compound & space group & system & theory & remark & result \\
\hline
chalcopyrite zinc tin diarsenide & - & +1% biaxial strain in the (001) plane, other dimensions held & PBEsol & - & energy difference ΔE with respect to the unstrained lattice 2.043 meV/atom; mean in-plane normal stress in the tension-positive convention 1.286 GPa \\
Sr₂ZnTe₂F₂ & P4̄m2, no. 115 & +3.6% biaxial strain in the (100) plane, other dimensions held & SevenNet-0+D3(BJ) (machine-learned potential) & - & energy difference ΔE with respect to the unstrained lattice 17.41 meV/atom; mean in-plane normal stress in the tension-positive convention 3.142 GPa \\
W₃Rh & Immm, no. 71 & on the lattice of W3Ag & r2SCAN+rVV10 & - & density of electronic states g(E) within roughly 0.2 eV on either side of the Fermi level 0.924 states/eV per atom; mean carrier speed at the Fermi energy 3.488 10⁵ m/s \\
Sr₂Y₂AgAuSe₂Te₄ & Amm2, no. 38 & - & r²SCAN & - & cell volume per atom 28.9 A^3/atom \\
HfSn₂S₅Se & P3m1, no. 156 & - & PBEsol & - & hole effective mass (harmonic mean over directions) 0.310 mₑ \\
K₃Na₆As₂P & Immm, no. 71 & - & HSE03 & - & computed min. direct gap 1.178 eV \\
GaAl₂In₂BAs₆ & Cm, no. 8 & - & PET-OMat-S+D3(BJ) (machine-learned potential) & - & compression modulus 69 GPa \\
Cu₂In₄SbAsTe₄ & C222, no. 21 & - & PBEsol & - & cell volume per atom 30.2 A^3/atom \\
LiScPtSn & F4̄3m, no. 216 & - & rMS-RPBEl & - & hole effective mass (harmonic mean over directions) 0.318 mₑ \\
Na2Cu2SeTe & P-6m2 & - & PET-MAD-S 1.6 (machine-learned potential) & - & C44 12.81 GPa; Voigt-Reuss-Hill Poisson ratio ν_VRH 0.271; speed of sound (longitudinal, polycrystalline) 3.831 km/s; transverse acoustic velocity v_T in polycrystalline form 2.148 km/s; Debye temperature from elastic wave velocities 254.6 K \\
Hf₃TaV₂ & P4mm, no. 99 & - & rVV10 & - & density of electronic states g(E) within roughly 0.4 eV on either side of the Fermi level 1.324 states/eV per atom \\
Nb₂Pb & I4/mmm, no. 139 & - & PET-OMat-S (machine-learned potential) & without LO-TO splitting & maximum zone-center phonon frequency (no LO-TO splitting) 203 cm-1 \\